First-principles data

1. B for Si in the film (site 1, with 3 Hf and 3 Si as neighbours) at a contact of amorphous Hf0.50Si0.50 on Si, sample 4: r²SCAN (unrelaxed, k points: 4, spin orbit: False) ΔE_seg (bulk reference) -0.85 eV, shift in the Schottky barrier for electrons 0.055 eV